Simulation summary

| crystal | symmetry | case | theory | remark | net magnetic moment μ [μB/atom] |
|---|---|---|---|---|---|
| Sr3IrO6 | Fm-3m | on the lattice of Ba3IrO6 | TPSS | - | 0.30 |
| TiCoPtZn | F4̄3m | in the unit cell of TiCoNiZn | r2SCAN+SOC | - | 0.25 |
| IrCoPb₂ | P4/mmm | - | HSE06 | - | 0.59 |
| cubic CaVO₃ | Pm3̄m | - | LDA (VWN) | - | 0.04 |
| Co₃Ni₃GeSi₅ | Pmm2 | ε_biax = -1.5% in the (001) plane | PBEsol | - | 0.10 |
| CoCu₄Ag₄ | I4/mmm | - | PBEsol | not the ground state | 0.16 |
| Mn₂NiIn₃ | P4/mmm | - | LAK | - | 1.21 |
| Ni₅Co₂Sn | I4/mmm | at 5 GPa | HSE06 | - | 0.88 |
| Fe2CrCSn | P4/mmm | - | LDA (VWN) | - | 0.45 |
| Fe₂InGa₃Se₈ | C2 | ferromagnetically ordered | MS-PBEl | - | 0.57 |
| Fe₂Pd₆Au | Fmmm | ferromagnetic (110) sheets with alternating magnetization | r2SCAN | - | 0.00 |
| LuFe₂CoC | P4/mmm | - | HSE06 | - | 1.25 |
| NpTeO₅ | - | free-standing 2D crystal | r2SCAN | - | 0.14 |
| KNaMnCl₆ | C2 | 120-degree spiral spin configuration | PBEsol+U | - | 0.00 |
| LaMnAl₆ | P4/mmm | ferromagnetically ordered | MS-B86bl | - | 0.36 |
| UPd2Ge2 | I4/mmm | - | r2SCAN | not the ground state | 0.56 |
| Mg2CoCuO6 | R3 | on the lattice of Mg2IrCuO6 | PBEsol | - | 0.17 |
| double perovskite Ba₂MnWO₆ | Fm3̄m | - | r2SCAN | not the ground state | 0.50 |
| La₃Cr₂N₆ | I4/mmm | ferromagnetically ordered | AM05 | - | 0.17 |
| VCo₄Ga₃ | Cmmm | Cmmm atomic arrangement with 42% mixed pairs | PBEsol | - | 0.28 |
| PdRu7Ge4 | P-3m1 | - | optPBE-vdW | - | 0.09 |
| SrLa₂RuO₆ | R3̄ | - | HSE06 | - | 0.20 |
| Sc₄IrCoPt₂ | R3̄m | - | vdW-DF2 | - | 0.08 |
| MnGa₄ | Im3̄m | - | r2SCAN | not the ground state | 0.17 |